Simulation summary

Ti2SiGeO8 in I-4m2, on the lattice of Hf2SiGeO8 by HISS (remark: without LO-TO splitting) → highest zone-center phonon frequency 913 cm-1
CsRbCu₂BrCl₃ in #8 by HSE06 → density 3.743 g/cm³, mean distance to the nearest neighbour 2.646 Å, lattice constant a 14.81 Å, lattice constant b 4.153 Å, lattice constant c 7.669 Å, β of the conventional cell 90.52 °
intermetallic AlGa in #166 by LDA → density of states within about 0.2 eV of the Fermi level 0.382 states/eV per atom, mean Fermi velocity 14.48 10⁵ m/s
intermetallic Ag₄InSn in #38 by r2SCAN → density 9.518 g/cm³, mean distance to the nearest neighbour 2.943 Å, mean distance from In to its 12 nearest neighbours 3.032 Å, mean distance from Sn to its 12 nearest neighbours 3.037 Å
Ga₄Te₃Se₃ in #1, at 4 gigapascals by PBEsol (remark: doubtful) → mean electronic relative permittivity 11.22, long-wavelength refractive index (mean over directions) 3.350
In2Al4N3As3 in P3m1 by MACE-MPA-0 (machine-learned potential) → elastic constant C44 31.68 GPa, Poisson's ratio (Hill average) 0.350, longitudinal speed of sound in a polycrystal 5.295 km/s, transverse speed of sound in a polycrystal 2.546 km/s, elastic Debye temperature 323.8 K
BiTeF in #186, biaxially strained by +1% in the (0001) plane by PBEsol → static dielectric constant 35.4
intermetallic TiNb₂ in #139 by r2SCAN → resistivity times mean free path, ρλ (in the basal plane) 4.546 10⁻¹⁶ Ω m², resistivity times mean free path, ρλ (along c) 7.373 10⁻¹⁶ Ω m²
cesium yttrium sulfide (CsYS₂) in #194 by PBEsol → formation energy -1.92 eV/atom
α-beryllium chloride by TM → calculated smallest direct gap 6.682 eV
BaGe₂ (barium digermanide) in #141, in the BaSi₂ lattice by r2SCAN-L → density of states within about 0.2 eV of the Fermi level 0.339 states/eV per atom
thallium barium tin telluride (Tl₂BaSn₂Te₄) in #12, uniaxial ε_[010] = +3%, ε⊥ = 0 by PBEsol → lowest optical phonon at the zone centre (negative if imaginary) 19.27 cm⁻¹